Computed values

rev-vdW-DF2 predicts that Ru(CO)5* on H-precovered Ru(0001), 7.5 H nm⁻² (lateral cell area: 1.59 nm²) (remark: a ligand is bound by another atom than usual; it may split as it lands) has a shortest bond from adsorbate Ru to surface Ru of 2.63 Å, a shortest bond from adsorbate C to surface Ru of 2.02 Å, a shortest bond from adsorbate O to surface Ru of 2.23 Å, a Ru-O bond length within the adsorbate of 2.34 Å, a longest C-O bond length within the adsorbate of 1.25 Å and a longest Ru-C bond length within the adsorbate of 2.33 Å.